r2SCAN with semicore states predicts that a Ga atom (bonded to 4 O at 1.83 to 1.88 Å) in underdense amorphous InGaZnO$_4$ of density 5.24 g/cm³ (defect-free, melt-quenched sample 5) (remark: such values missed their lab check; a learned potential made the glass) has a ⁷¹Ga NMR quadrupolar coupling parameter C_Q of -23.8 MHz.